DFT results

Formula  Space group  Method  Remark  Maximum zone-center phonon frequency (no LO-TO splitting) [cm-1]
Na3Fe5O9  C2/c  r2SCAN+U  without LO-TO splitting  741